First-principles data

compound  symmetry  system  method  result  lab value
LiMg2Sn2  I4/mmm  -  GGA-PBE  density ρ 4.18 g cm⁻³; ΔE vs. competing phases 75 meV/atom; cohesive energy (E_coh) 2.36 eV atom⁻¹; DOS(EF) 0.34 per eV per atom  -
ThYCCl₂  P3m1, No. 156  -  r²SCAN+rVV10  density ρ 5.85 g cm⁻³; ΔE vs. competing phases 31 meV/atom; cohesive energy (E_coh) 5.96 eV atom⁻¹; DOS(EF) 0.42 per eV per atom  -
Al₃Ga₂Sc  P4/mmm, No. 123  -  r2SCAN meta-GGA  density ρ 4.35 g cm⁻³; cohesive energy (E_coh) 3.67 eV atom⁻¹; DOS(EF) 0.431 per eV per atom  -
CeLiBr₅  I4̄, No. 82  -  r²SCAN+rVV10  density ρ 4.08 g cm⁻³; cohesive energy (E_coh) 3.61 eV atom⁻¹  -
Be₂Li₃I₇  C2, No. 5  -  r2SCAN meta-GGA  density ρ 3.83 g cm⁻³; ΔE vs. competing phases 32 meV/atom; cohesive energy (E_coh) 2.76 eV atom⁻¹  -
RuSc₂Si  Fm3̄m, No. 225  -  GGA-PBEsol  density ρ 5.53 g cm⁻³; DOS(EF) 0.45 per eV per atom  -
Ba3Mg4Cd2As6  P31m  -  r2SCAN meta-GGA  density ρ 4.81 g cm⁻³; ΔE vs. competing phases -1 meV/atom; cohesive energy (E_coh) 3.20 eV atom⁻¹  -
LiAg2CoF6  P-1  -  r²SCAN+U  density ρ 5.02 g cm⁻³  -
Tl₃NaSe₄  Cccm, No. 66  -  r²SCAN+rVV10  density ρ 7.35 g cm⁻³; ΔE vs. competing phases 12 meV/atom; cohesive energy (E_coh) 2.89 eV atom⁻¹  -
Zn₂Lu  Imma, No. 74  -  r2SCAN meta-GGA  density ρ 9.15 g cm⁻³; ΔE vs. competing phases -44 meV/atom; cohesive energy (E_coh) 2.84 eV atom⁻¹; DOS(EF) 0.44 per eV per atom  -
Nb4Fe4Si7  I4/mmm  -  r2SCAN meta-GGA  density ρ 6.63 g cm⁻³; ΔE vs. competing phases -25 meV/atom; cohesive energy (E_coh) 5.67 eV atom⁻¹; DOS(EF) 0.50 per eV per atom  -
Bi₂Ni₂ZrCa  I4̄2d, No. 122  -  r²SCAN+rVV10  density ρ 8.76 g cm⁻³; cohesive energy (E_coh) 4.43 eV atom⁻¹  -
Pd₃Sb  Fm3̄m, No. 225  -  r2SCAN meta-GGA  density ρ 11.18 g cm⁻³; DOS(EF) 0.44 per eV per atom  -
LuIrH3  Pm-3m  -  r2SCAN meta-GGA  density ρ 12.89 g cm⁻³; cohesive energy (E_coh) 4.15 eV atom⁻¹; DOS(EF) 0.25 per eV per atom  -
BiAcBr₆  P6̄, No. 174  -  r²SCAN+rVV10  density ρ 6.03 g cm⁻³; ΔE vs. competing phases 45 meV/atom; cohesive energy (E_coh) 3.47 eV atom⁻¹  -
IrSiP  Pmn21  -  vdW-DF3-opt2  density ρ 9.12 g cm⁻³; ΔE vs. competing phases 40 meV/atom  -
BeP₂O₄F₄  C2, No. 5  -  r2SCAN meta-GGA  density ρ 2.35 g cm⁻³; ΔE vs. competing phases -36 meV/atom; cohesive energy (E_coh) 5.07 eV atom⁻¹  -
alpha-NaFeO2-type HfSrN₂  R3̄m, No. 166  -  r²SCAN+rVV10  density ρ 8.63 g cm⁻³; ΔE vs. competing phases -90 meV/atom; cohesive energy (E_coh) 6.23 eV atom⁻¹  -
MoBe2C2  P63/mmc  -  r2SCAN meta-GGA  density ρ 5.68 g cm⁻³; cohesive energy (E_coh) 5.93 eV atom⁻¹; DOS(EF) 0.009 per eV per atom  -
SrC4O4  I4/mcm  -  r2SCAN meta-GGA  density ρ 2.97 g cm⁻³; ΔE vs. competing phases 332 meV/atom; cohesive energy (E_coh) 6.11 eV atom⁻¹  -
hexagonal LaCl₃  P6₃/m, No. 176  -  r2SCAN meta-GGA  density ρ 3.77 g cm⁻³; ΔE vs. competing phases -450 meV/atom; cohesive energy (E_coh) 4.75 eV atom⁻¹  density 3.84 g/cm³ (298 K), cohesive energy 4.84 eV per atom (heats of formation)
Cu₂SrO₂  I4₁/amd, No. 141  -  r²SCAN+rVV10  density ρ 5.71 g cm⁻³; ΔE vs. competing phases 41 meV/atom; cohesive energy (E_coh) 4.73 eV atom⁻¹  density 5.51 g/cm³ (single crystal, direct density measurement)
δ-GaSe  P6₃mc, No. 186  -  r²SCAN+D4  density ρ 5.00 g cm⁻³; ΔE vs. competing phases -92 meV/atom  GaSe (phase not stated): density 5.03 g/cm³ (298 K)
SrNb2O6  Pmc21  -  r2SCAN meta-GGA  density ρ 4.94 g cm⁻³; cohesive energy (E_coh) 6.61 eV atom⁻¹  SrNb2O6 (monoclinic, P21/c): density 5.11 g/cm³ (298 K)
L12 Pt₃Mg  -  -  r2SCAN meta-GGA  density ρ 16.70 g cm⁻³; ΔE vs. competing phases -45 meV/atom; cohesive energy (E_coh) 5.31 eV atom⁻¹; DOS(EF) 0.94 per eV per atom  -
MoTl₂O₄  C2, No. 5  -  r2SCAN meta-GGA  density ρ 6.91 g cm⁻³; ΔE vs. competing phases -85 meV/atom; cohesive energy (E_coh) 4.70 eV atom⁻¹  -
GeB₅O₇F₃  Cc, No. 9  -  r2SCAN meta-GGA  density ρ 2.91 g cm⁻³; ΔE vs. competing phases 7 meV/atom; cohesive energy (E_coh) 6.10 eV atom⁻¹  -
VInO₄-V  -  spin polarization neglected  r²SCAN+rVV10  density ρ 5.85 g cm⁻³; cohesive energy (E_coh) 5.45 eV atom⁻¹  VInO4 (phase not stated): density 4.61 g/cm³ (crystalline phase)
chiolite Al₃Na₅F₁₄  -  -  r2SCAN meta-GGA  density ρ 3.06 g cm⁻³; ΔE vs. competing phases -4 meV/atom; cohesive energy (E_coh) 4.81 eV atom⁻¹  density 2.9 g/cm³ (chiolite)
InHf₄C₂S  P6̄m2, No. 187  -  r2SCAN meta-GGA  density ρ 11.32 g cm⁻³; ΔE vs. competing phases -4 meV/atom; cohesive energy (E_coh) 6.91 eV atom⁻¹; DOS(EF) 0.18 per eV per atom  -
Rb2CuVS4  Fddd  -  r²SCAN+rVV10  density ρ 3.32 g cm⁻³; ΔE vs. competing phases 12 meV/atom; cohesive energy (E_coh) 4.08 eV atom⁻¹  -
LiTiO₄B  Pnma, No. 62  -  r2SCAN meta-GGA  density ρ 3.23 g cm⁻³; cohesive energy (E_coh) 6.24 eV atom⁻¹  -